Q: What does LAK on r2SCAN geometries give for a Zn atom (bonded to 4 O at 1.95 to 2.09 Å) in a-GaZnO (Ga:Zn = 2:1) (pristine structure from quench run 4) (remark: such values missed their lab check; a learned potential made the glass)?
A: The ⁶⁷Zn quadrupole coupling constant (C_Q) is 13.4 MHz.

Q: What does PBEsol ΔSCF on r2SCAN+rVV10 geometries give for a surface O atom (bonded to H and Si, and to Hf of the adsorbate; level with the adsorbate-free surface's top heavy atom) beside intact adsorbed HfCl4 on Si0.5Ge0.5(100) surface with OH bound to the Si atom and H to the Ge atom of each dimer, on alternating sides of the row (coverage = 0.82/nm2) (remark: its lab check passed, but had no case like this; one random arrangement of the alloy)?
A: The BE(O 1s) relative to E_vac of the surface prior to adsorption (single-line experimental calibration) is 537.51 eV.

Task: estimate the HISS result for Cl on C's site next to vanadium (V, which isn't a vacancy) on Si's site in 4H-SiC in P63mc (on the quasi-cubic site of C and the quasi-cubic site of Si, net spin 2 μB at charge +2 and 3 μB at charge +1) (remark: the spin is unsure; such values missed their lab check).
Answer: free-to-bound emission linewidth at 0 K (hole capture in charge state +1) 0.48 eV

Task: estimate the r2SCAN+rVV10 result for the reaction Si-O + NH3 → Si-NH2 + H-O of one molecule with one Si-O bond in ZrSiO4 (amorphous) (attack on Si with 4 O ligands, at one bond of length 1.64 Å selected for a low TS, leaving O attached to 1 Si and 2 Zr at 100° and 137° relative to the bond) (remark: a learned potential made the glass; other bonds change too).
Answer: ZPE correction to the energy of the reactant complex (relative to the isolated molecule and pristine glass) 0.13 eV, ZPE(TS) − ZPE(free gas) − ZPE(empty glass) 0.01 eV and zero-point vibrational energy correction to the reaction energy (isolated molecule and bare glass as reactants) 0.09 eV

Task: estimate the r2SCAN+rVV10 result for the etch step (*N)SiCl3 + HCl(g) → *NH + SiCl4(g) (HCl breaking the last Si-N back bond; once the site has reacted with 2 HCl) on β-Si3N4(0001) with 6.0 Cl and 6.0 NH per nm² (1.50 nm² cell) (remark: includes the strain of a crowded layer; one edge is a state of the slab's back).
Answer: lowest unoccupied energy level of the slab relative to vacuum after the reaction step and removal of any gaseous product -1.65 eV

Q: What does r2SCAN ΔSCF on r2SCAN+rVV10 geometries give for an N atom (in C8H24N4Ta; bonded to 2 C and Ta, and to Zn of the surface) of the adsorbed product of the step O-H* + Ta(NMe2)5 → O-Ta(NMe2)4* + HNMe2 on hydroxylated wurtzite ZnO(0001) (5.6 bridging OH/nm²) (coverage = 0.92/nm2) (remark: its lab check passed, but had no case like this; the slab has an unscreened polarization field; the slab's own field lowers the top's lines by roughly 0.2 eV against the substrate's; the product may have lower forms)?
A: The BE(N 1s) relative to E_vac of the surface prior to adsorption (single-line experimental calibration) is 400.92 eV.

Q: What does r2SCAN on HSE06 geometries give for an yttrium–fluorine defect pair (Y(Zr)–F(O)) in HfZrO4 in Pc, no. 7 (polar orthorhombic phase, Hf and Zr in alternate (001) planes, charge +1, spin 1/2, on the O site with 1 Hf and 2 Zr at a mean 2.11 Å, about C1 symmetry, nucleus: Zr with 7 O at 1.99 to 2.27 Å, 3.11 Å from the atom with the most spin) (remark: a lower, rearranged state exists; the isotropic part lacks core polarization; in a test radical the isotropic part was over 25% off the all-electron value)?
A: The Zr-91 spin-dipolar hyperfine constant A_dip (A∥ = A_iso + 2A_dip) is -0.41 MHz.

Q: What does r2SCAN on HSE06 geometries give for As on Ga's site next to Ga on As's site in zinc-blende GaAs in F-43m (charge +1, spin 1/2, about Cs symmetry, nucleus: Ga with 4 As at 2.45 to 2.47 Å, 6.17 Å from the atom with the most spin, mean of 2 alike) (remark: probably depends on the cell's size; sensitive to the k-mesh)?
A: The ∫(ρ↑ − ρ↓) dV over the atom's Voronoi cell is 0.018 electrons.